Simulation summary

Formula	Symmetry	Case	Functional	Lattice contribution to the c-axis thermal conductivity at 300 K from Boltzmann transport theory at the r2SCAN level [W/mK]
tetragonal MgBeTe2	No. 122	temperature: 300	r²SCAN+rVV10	14.18